At the DD-PBE0 on HSE06 geometries level, the zinc-gallium pair (Zn(Sn)–Ga(Sn)) in rutile tin dioxide (charge -2, spin 1/2, about Cs symmetry, nucleus: Sn with 6 O at 1.99 to 2.11 Å, 3.71 Å from the atom with the most spin) (remark: the isotropic part lacks core polarization) shows an a_iso(¹¹⁹Sn) of 8.68 MHz and an axial component b of the tin-119 hyperfine tensor (A∥ = A_iso + 2b) of -0.47 MHz.